Simulation summary

We ran evGW0@r²SCAN on Ga$_3$SbSe$_4$Te$_2$ (Cm) (+1.6% axial strain in the [100] direction) and found that its computed direct gap E$_g$,dir is 2.049 eV. We ran PBEsol on Ge$_3$Pd$_2$Zr (I4/mmm) (using the ZrNi$_2$Ge$_3$ cell parameters) and found that its computed band gap is 0.00 eV. We ran HSE06 on AlAuS$_2$ (I$\bar{4}$2d) and found that its calculated density is 5.738 g cm⁻³, its mean nearest-neighbour distance is 2.327 Å, its cell length a is 5.615 Å, its c is 10.58 Å and its ⟨d$_{NN}$⟩ (Au site, 4-fold coordination) is 2.522 Å. When C$_8$MoNb$_4$Si$_3$ (P3m1) (+1.6% biaxial strain in (0001), no Poisson relaxation) is calculated with PBEsol (remark: doubtful: the average over energy may be far from the value at the Fermi level itself, and can even change the other way), the density of states within about 0.4 eV of the Fermi energy is 0.466 states/eV per atom. When HfO$_8$Sn$_2$Zr (P422) is calculated with r2SCAN, the V/N is 11.2 A^3/atom. When AlPbTa$_4$ (I422) is calculated with r2SCAN, the V/N is 18.7 A^3/atom. We ran SevenNet-0 (machine-learned potential) on GeO$_8$SiTi$_2$ (Pmma) and found that its enthalpy of formation is -2.57 eV/atom. We ran HSE06 on Mg$_3$Pb$_3$SSe$_5$ (P3m1) (+3% [0001]/[1$\bar{1}$00] shear strain) and found that its mean nearest-neighbour distance is 2.797 Å, its shortest bond length from Pb to its first coordination sphere is 2.943 Å and its longest Pb bond length in the first coordination shell is 3.083 Å.